r²SCAN+rVV10 run on amorphous phase of Hf2Si2O5N2, reaction Hf-O + HF → Hf-F + H-O of one molecule with one Hf-O bond, in the final state, for one site chosen for a low-lying TS (bond length 2.02 Å, attacked Hf neighbors: 6 O, leaving O neighbors: 2 Hf, Hf–O–Hf angle: 104°) (remark: a learned potential made the glass; other bonds change too; the molecule falls apart with no barrier; the attacked bond doesn't fully break) finished: Bader charge of the attacked Hf = 2.68 e, Bader charge of the leaving O = -1.32 e, Bader charge of the molecule's F = -0.76 e, Bader charge of the transferred H = 0.66 e
r²SCAN with a full core hole run on non-crystalline InGaZnO4 formed by cooling at 3 kelvin per picosecond, O atom (neighbours Ga at 2.02 Å (which has 5 O), In at 2.12 Å (5 O), In at 2.18 Å (6 O), Zn at 2.20 Å (5 O)), defect-free quenched configuration #3, spectral broadening 1 eV, measured ZnO peak used as the energy calibration standard (remark: such values missed their lab check; a learned potential made the glass) finished: onset of the O K-edge absorption (where the cross-section reaches 0.25 Mb) = 531.62 eV, centroid of the O K-edge absorption (over 528 to 548 eV) = 538.43 eV, peak energy of the O K-edge absorption (1st of 3 peaks) = 533.7 eV, peak energy of the O K-edge absorption (2nd of 3 peaks) = 536.2 eV, peak energy of the O K-edge absorption (3rd of 3 peaks) = 540.4 eV
HSE06 run on V_O with 2 added H near the a-Al2O3/a-In3GaZn2O8 interface, distance from interface 1 into the amorphous Al2O3: 0.4 Å (remark: one site in one model; the passivant doesn't stay bonded at the defect) finished: net spin moment (charge state +4) = 0.00 μB
HSE06 run on C on B's site beside C on N's site in free-standing monolayer h-BN (remark: not checked against measurements) finished: binding energy (positive if they attract) (between neutral defects) = 4.08 eV
r²SCAN+rVV10 on r²SCAN geometries run on single interstitial Rh atom in a-HfSiO4, defect charge -1, E_F at mid-gap, mean over cells (lowest-energy site in each) (remark: not checked against measurements; a learned potential made the glass) finished: solution energy (against bulk Rh) = 3.04 eV, solution energy (against a free Rh atom) = -2.75 eV
r²SCAN on r²SCAN+rVV10 geometries run on Si(100)-(2×1):H with H–Si–Si–H dimers, intact adsorbed NbCl5, areal coverage of 0.85 per square nanometer finished: shift of the vacuum level by the adsorbate (relative to the adsorbate-free surface) = 0.34 eV
r²SCAN+rVV10 run on Ta(NMe2)5 adsorbed on α-cristobalite SiO2(101) with 4.9 Si-CH3 per nm², coverage 0.61 × 10¹⁴ cm⁻², molecular state finished: net Bader charge on the adsorbate = 0.00 e, vacuum level shift on adsorption = 0.08 eV
PBE0-D3(BJ) run on gas-phase reaction ZnHPh → Zn + C6H6 (remark: not checked against measurements) finished: activation enthalpy at 298 K (one step) = 325.1 kJ/mol, activation entropy at 298 K and 1 bar (one step) = 29 J/(mol K)
ωB97M-V/SMD//B3LYP-D4 run on splitting of Zr(OH)3-OZr(OH)3 (model cluster for ZrO2) at its Zr–O bond by the HF2⁻ anion together with the NH4⁺ cation in aqueous medium, with 3 extra waters treated explicitly, 1 mol L⁻¹ preassembled etchant, metal first coordinates the incoming group (remark: this method missed its lab check; in ωB97M-V/SMD it lies below a neighboring minimum, so is no barrier from that side; includes the metal's uptake of water; the metal may hold too few waters; forms with a further bridge, which can be much lower, were left out) finished: Gibbs energy of the third transition state relative to the separated reactants (Zr-F forms, 25 °C) = -91.7 kJ/mol, Gibbs energy of the fourth transition state relative to the separated reactants (Zr-O breaks, 25 °C) = -106.8 kJ/mol
rev-vdW-DF2 on r²SCAN+rVV10 geometries run on W adatom on a free-standing 1T-PtS2 monolayer with a nearest-neighbour S divacancy across the layer, one vacancy in the top and one in the bottom face (remark: the same calculation in r2SCAN+rVV10 missed its lab check; the empty opening is metastable; a lower state that displaces an atom of the sheet isn't counted) finished: binding energy (at its deepest site, against the free atom, positive if bound) = 6.93 eV
RPBE on rescaled r²SCAN geometries run on cobalt disilicide (CoSi2) (Fm-3m), unsupported (100) film with a thickness of 1.24 nm, made, 9-atomic-layer slab, Si termination on both surfaces, ordered N overlayer adsorbed on the upper one at a coverage of 7.1 atoms/nm² (remark: not checked against measurements) finished: adsorption energy per N atom (against ½ N2, negative if bound, without zero-point energy) = -0.53 eV
HSE06-D3(BJ)//r²SCAN+rVV10 run on amorphous Al2O3 with 7.2 OH/nm², reaction W(CO)6 → W(CO)5* + CO at a full inhibitor layer of aniline (bound by aniline + OH* → C6H6N* + H2O; 4.5 per nm²), 1.11 nm² of surface per supercell (remark: not checked against measurements; from a constrained structure, not a true saddle; one patch of a glass that a learned potential made; the slab has a lower form) finished: transition-state energy (relative to the separated reactants) = 7.21 eV, activation barrier (from the adsorbed state) = 7.64 eV, shift of the transition-state energy by the inhibitor (inhibited less uninhibited surface, each at its best site) = 6.74 eV
DD-RSH-CAM run on 2H-tungsten diselenide, Sc_{W} center (remark: a charge may not be stable; this method missed its lab check) finished: lowest stable charge = -3 e
rev-vdW-DF2 run on the reaction CH2CCHCCH* → CH2CCHCC* + H* on Al/Rh-terminated RhAl(110) (remark: not checked against measurements) finished: reaction energy (each species adsorbed separately) = 0.51 eV
transition-state theory on ωB97M(2)//PBE0-D3(BJ) run on gas-phase reaction SiEt4 + H2S → SiEt3(SH) + C2H6 (remark: not checked against measurements; the barrier from the reactants' complex may be much higher) finished: log10 of the rate per molecule in s⁻¹ under 100 Pa of the co-reactant (200 °C) = -21.2, log10 of the rate per molecule in s⁻¹ under 100 Pa of the co-reactant (300 °C) = -17.0, log10 of the rate per molecule in s⁻¹ under 100 Pa of the co-reactant (400 °C) = -14.0
harmonic transition-state theory on RPBE//rev-vdW-DF2 run on AlH(CH3)2* → Al(CH3)2* + H* on Al/Ir-terminated IrAl(110) (remark: it probably has a faster way to split) finished: log10 of the backward rate constant in s⁻¹ (300 °C, per site at unit coverages) = 12.0, log10 of the reaction probability per collision from the gas (300 °C) = 0.0